DFT results

KSrMoN3 (space group Cc) by BEEF-vdW -> E_f -0.68 eV/atom
YInTe3 (space group P-3m1) by optB86b-vdW -> E_f -0.81 eV/atom
NdY2O3Br3 (space group P-3m1) by r2SCAN+rVV10 -> E_f -3.20 eV/atom
Pb2GaNbO6 (space group Amm2), non-spin-polarized by r2SCAN -> E_f -2.05 eV/atom
RaPdN2 (space group P2/m) by r2SCAN -> E_f -0.21 eV/atom
IrSiAs (space group Pmn21) by r2SCAN -> E_f -0.51 eV/atom
Ti2TaMo4 (space group R-3m) by PBEsol -> E_f -0.16 eV/atom
CuS (space group P42/mmc) by r2SCAN+rVV10 -> E_f -0.20 eV/atom [expt.: CuS (hexagonal, P63/mmc): formation enthalpy = -53 kJ/mol]